Q: What does DD-PBE0 on HSE06 geometries give for an arsenic atom occupying a nitrogen lattice site neighboring a cadmium atom occupying a gallium lattice site in hexagonal GaN (charge 0, spin 1/2, about Cs symmetry, nucleus: Ga with 3 N at 1.92 to 1.94 Å and 1 As at 2.28 Å, 2.28 Å from the atom with the most spin) (remark: the isotropic part lacks core polarization)?
A: The isotropic ⁶⁹Ga hyperfine coupling a is -43.4 MHz and the axial ⁶⁹Ga hyperfine coupling b (A∥ = a + 2b) is 2.35 MHz.

Q: What does DD-PBE0 on HSE06 geometries give for a tin atom occupying a gallium lattice site neighboring the gallium vacancy in β-Ga2O3 (charge 0, spin 1, on the Ga site with 4 O at a mean 1.84 Å and the Ga site with 4 O at a mean 1.84 Å, about C2h symmetry, nucleus: Ga with 4 O at 1.83 to 1.88 Å, 3.27 Å from the atom with the most spin, mean of 4 alike) (remark: the isotropic part lacks core polarization)?
A: The isotropic ⁶⁹Ga hyperfine coupling a is -1.43 MHz and the axial ⁶⁹Ga hyperfine coupling b (A∥ = a + 2b) is 0.20 MHz.